Computed values

Task: estimate the DFT-r2SCAN result for the (001) facet of Sc2BiO (P4/nmm).
Answer: r2SCAN E_ads(H2, molecular) -0.17 eV

Task: estimate the HSEsol result for Na2PaTaO6 (P21/c).
Answer: calculated direct band gap 5.28 eV, calculated E_g (with SOC) 4.94 eV, theoretical density 7.19 g/cm³ and formation energy with respect to competing phases 40 meV/atom

Q: What does r2SCAN+rVV10 give for Sc2W7 (I4/mmm)?
A: The bulk modulus K is 172 GPa.

Task: estimate the G0W0@r2SCAN result for PbIF (P4/nmm) (atoms: as cut, against: water).
Answer: calculated QP gap at the G0W0 level 3.43 eV

Q: What does DFT-r2SCAN give for V2W2AlC3 (P63/mmc) (remark: the magnetic order is undecided)?
A: The magnetic moment is 0.0 μB/atom.

Task: estimate the DFT-r2SCAN result for Co2As2O7 (P21/c).
Answer: overpotential for the oxygen evolution reaction (OER) 0.30 V, reaction free energy of the OH* → O* step 1.53 eV, ΔG(*OH) 1.38 eV and distance of the descriptor ΔG(*O) − ΔG(*OH) from 1.6 eV 0.07 eV

Task: estimate the DFT-HSE06 result for Mg6V2O9 (P-31m).
Answer: atomic volume 10 Å³/atom

Q: What does DFT-PBEsol give for Zr3Pt10Au2 (P3m1)?
A: The theoretical density is 18.06 g/cm³ and the D(E_F) is 0.25 per eV per atom.

Q: What does DFT-r2SCAN give for the (10-11) facet of Cr4ZrN5 (P63/mmc)?
A: The surface energy per unit area is 2.7 J/m².

Q: What does DFT-r2SCAN give for the (10-12) facet of SrZnSi (P63/mmc)?
A: The surface energy per unit area is 0.9 J/m².

Q: What does DFT-r2SCAN give for NbV2C2 (R-3m)?
A: The ΔH_f is -0.6 eV atom⁻¹.

Task: estimate the PBE0 result for Ba23Sr6CuO30 (P1).
Answer: ΔH_f -2.5 eV atom⁻¹

Q: What does DFT-r2SCAN give for the (061) facet of Zr2InC (Cmcm)?
A: The electron work function is 4.1 eV.

Task: estimate the DFT-r2SCAN result for Dy3CdO2(BH4)2Br4F (P3).
Answer: atomic volume 15 Å³/atom

Q: What does DFT-r2SCAN give for Pb4Ho3LuO14 (R-3m)?
A: The ΔH_f is -2.3 eV atom⁻¹.

Q: What does DFT-r2SCAN give for CeTh3O8 (R-3m)?
A: The ΔH_f is -4.1 eV atom⁻¹.

Task: estimate the DFT-r2SCAN result for Co5Ni3B4 (Amm2).
Answer: ΔH_f -0.2 eV atom⁻¹

Task: estimate the the study of doping limits (r2SCAN+rVV10, against HSE06's band edges) result for In2Ga3AlAs6 (P1).
Answer: p-type doping limit above the VBM -0.78 eV and CBM energy minus n-type Fermi-level pinning energy -0.40 eV

Q: What does DFT-r2SCAN give for Al2Te2O9 (R-3c)?
A: The atomic volume is 10 Å³/atom.

Task: estimate the DFT-r2SCAN result for RbHf4Zr2N7 (R-3m).
Answer: theoretical density 9.91 g/cm³, formation energy with respect to competing phases 36 meV/atom, E_coh per atom 6.83 eV atom⁻¹ and D(E_F) 0.23 per eV per atom

Task: estimate the RPBE result for NiAs-type BaO (P63/mmc) (compare: structure).
Answer: RPBE band gap 2.60 eV
Measurements on BaO (phase not stated) find a band gap of 3.8 eV (123 to 303 K).

Q: What does DFT-r2SCAN give for the (0001) facet of CsScO2 (P63/mmc)?
A: The surface energy per unit area is 0.2 J/m².

Task: estimate the DFT-HSE06 result for Mg4ON2 (Fd-3m).
Answer: calculated bandgap 1.4 eV

Q: What does DFT-r2SCAN give for YMg7 (Cmcm) (no spin)?
A: The ΔH_f is 0.0 eV atom⁻¹.

Q: What does RPBE against the same mixture relaxed again give for TmTi31C32 (C2/m) (compare: mixture)?
A: The energy above the competing-phase mixture (RPBE) is 25 meV/atom.

Q: What does DFT-r2SCAN give for WFeAl2Si2 (F222)?
A: The ΔH_f is -0.2 eV atom⁻¹.

Q: What does r2SCAN+rVV10 give for K2Cd3Te4 (Pm)?
A: The atomic volume is 35 Å³/atom.

Task: estimate the r2SCAN+U result for Mn11Ta4O21 (P-3c1).
Answer: maximum local magnetic moment 4.21 Bohr magnetons, saturation magnetic polarisation J_s 0.00 T and FM stabilisation energy against the most favourable competing order -39 meV per magnetic atom

Task: estimate the DFT-r2SCAN result for the (01-12) surface of BaNi4O8 (R-3m).
Answer: surface energy per unit area 0.7 J/m²

Task: estimate the DFT-r2SCAN result for the (131) facet of BeAl2SiO6 (Cmce).
Answer: surface energy per unit area 1.6 J/m²

Q: What does DFT-r2SCAN give for Pt4SnSb3 (P63/mmc)?
A: The ΔH_f is -0.5 eV atom⁻¹.

Q: What does DFT-PBEsol give for Hf5N4Te4 (P2/m)?
A: The ΔH_f is -1.3 eV atom⁻¹.